Calculated properties

compound  symmetry  functional  formation energy per atom [eV per atom]
La$_{3}$CO$_{2}$  Immm  r2SCAN  -2.17